According to DFT-PBEsol, MgGaAsSe [Pmn21, No. 31] has a volume of 24.5 Å³/atom.
According to r2SCAN+rVV10, Ag3AlSb2S6 [R-3, No. 148] has a density of 4.57 g/cm³, an energy above competing phases of 78 meV/atom and a cohesive energy of 3.50 eV/atom.
According to an independent-particle absorption spectrum (r2SCAN+rVV10, shifted to HSE06's gap), K5LiIn2NHS5 [P1, No. 1] (gap: HSE06, wavelength: 589, thickness: 500) has a calculated height of the onset of absorption above the band gap of 0.13 eV, a refractive index at 589 nm of 2.00 and a birefringence at 589 nm of 0.056.
At the DFT-r2SCAN level, the (10-1) surface of CuAlMo2O8 [P-1] shows an ionization potential of 6.84 eV.
At the DFT-r2SCAN level, PbCu2O2(11-1) surface [C2/c, No. 15] shows a surface energy of 0.51 J/m2.
At the an optimally tuned hybrid (PBE-based) level, ordered AlSe0.25S0.75 [P63/mmc, No. 194] shows a tuned share of exact exchange at short range of 33.1 % and a spread of the Wannier function that it's tuned on of 2.24 Å².
According to r2SCAN+rVV10, zirconium disulfide (ZrS2) [Fd-3m, No. 227] has a density of 3.68 g/cm³, an energy above competing phases of 10 meV/atom and a cohesive energy of 5.83 eV/atom. In experiments on ZrS2 (P-3m1), the cohesive energy is 5.98 eV per atom (heats of formation). In experiments on ZrS2 (hexagonal, P-3m1), the density is 3.87 g/cm³.
At the r2SCAN+rVV10 level, antimony thiophosphate (SbPS4) [P-1, No. 2] shows a calculated least direct gap of 2.19 eV.
According to DFT-r2SCAN, CsAl3Si2F18 [P-3m1, No. 164] has a volume of 17.7 Å³/atom.
At the DFT-r2SCAN level, Ti6Mo9CuZnGe4C12 [P3] shows a density of 7.27 g/cm³, an energy above competing phases of 41 meV/atom, a cohesive energy of 6.24 eV/atom and a states at Fermi level of 0.24 per eV per atom.
At the r2SCAN+D4 level, HfMo6S14I4Br2Cl6 [C2/m] shows a density of 3.91 g/cm³ and an energy above competing phases of 23 meV/atom.
According to DFT-r2SCAN, Mn4SiBi2(110) surface [I4/mcm, No. 140] has a surface energy of 0.55 J/m2.
According to r2SCAN+rVV10, CaSc2HfTe6 [C2/m, No. 12] has a density of 5.67 g/cm³, an energy above competing phases of 39 meV/atom and a cohesive energy of 4.60 eV/atom.
According to DFT-r2SCAN, KNb5O8 [C2/m] has a shear modulus of 67 GPa and a Young's modulus of 171 GPa.
At the DFT-r2SCAN level, YZr2VO8 [I-42m, No. 121] shows a magnetic moment of 0.00 μB/atom.
At the DFT-r2SCAN level, GdSc14TiO24 [P1, No. 1] shows a bulk modulus of 180 GPa.